Calculated properties

[r²SCAN] Zr4TeSe3 (I4mm): volume = 23.0 Å³/atom